Computed values

diamond-cubic Ge (space group Fd$\bar{3}$m), antimony–carbon complex (Sb$_{Ge}$–C$_{Ge}$), trigonal C_3v center with net charge +1, cell parameters taken from experiment by GGA-PBEsol → mean distance from C to 3 Ge neighbours (for the defect's C, 64-site cell, one k-point) 2.089 Å